DFT results

MACE-MPA-0 (machine-learned potential) gives monoclinic MgSSeTe2Zn3 (No. 6) (remark: without LO-TO splitting) a highest phonon wavenumber at q = 0 (without LO–TO splitting) of 295 1/cm.
GGA-PBEsol predicts that In4P3As (R-3m) (remark: without LO-TO splitting) has a highest phonon wavenumber at q = 0 (without LO–TO splitting) of 242 1/cm.
rVV10 predicts that rhombohedral S3Se3Sn2V (No. 146) (+2.4% biaxial strain in the (0001) plane, other dimensions held) (remark: without LO-TO splitting) has a highest phonon wavenumber at q = 0 (without LO–TO splitting) of 342 1/cm.
GGA-PBEsol gives tetragonal InPb (No. 123) (on the lattice of InSn) (remark: without LO-TO splitting) a highest phonon wavenumber at q = 0 (without LO–TO splitting) of 99 1/cm.